{"compound": "MgZnPb2Br8", "space_group": "C2/m", "system": "-4.5% uniaxial strain along [010], other dimensions held", "method": "rVV10", "total energy per atom referenced to zero strain [meV/atom]": 9.157, "stress along the uniaxial loading direction (positive for tension) [GPa]": -2.236}
{"compound": "zinc-blende MgSe", "space_group": "F-43m", "system": "-1.5% biaxial strain in the (001) plane", "method": "vdW-DF", "total energy per atom referenced to zero strain [meV/atom]": 1.963, "average in-plane stress (tensile positive) [GPa]": -0.756}
{"compound": "rocksaline MgMoN2", "system": "biaxially strained by -1.5% in the (10-10) plane", "method": "GGA-PBEsol", "total energy per atom referenced to zero strain [meV/atom]": 8.546, "average in-plane stress (tensile positive) [GPa]": -9.296}
{"compound": "BaMg5P4", "space_group": "P-3m1", "system": "+2.25% uniaxial strain along [1-100]", "method": "r²SCAN", "total energy per atom referenced to zero strain [meV/atom]": 2.366, "stress along the uniaxial loading direction (positive for tension) [GPa]": 1.504}
{"compound": "2H-tungsten disulphide", "space_group": "#194", "system": "+2.4% [0001]/[11-20] shear strain", "method": "GFN1-xTB (tight binding)", "remark": "doubtful: it relaxed to a cell whose proportions differ from the given one's by over 8%", "total energy per atom referenced to zero strain [meV/atom]": 0.373, "τ_shear [GPa]": 0.288}
{"compound": "Al2PSb", "space_group": "#26", "system": "biaxially strained by +1% in the (001) plane", "method": "r²SCAN", "total energy per atom referenced to zero strain [meV/atom]": 2.429, "average in-plane stress (tensile positive) [GPa]": 1.556}
{"compound": "SrCaSc4O8", "space_group": "F-43m", "system": "+2.25% biaxial strain in the (110) plane", "method": "GGA-PBEsol", "total energy per atom referenced to zero strain [meV/atom]": 9.575, "average in-plane stress (tensile positive) [GPa]": 5.048}
{"compound": "Zn4SeS2Te", "space_group": "#82", "system": "biaxially strained by -2% in the (100) plane", "method": "r²SCAN", "total energy per atom referenced to zero strain [meV/atom]": 4.930, "average in-plane stress (tensile positive) [GPa]": -1.804}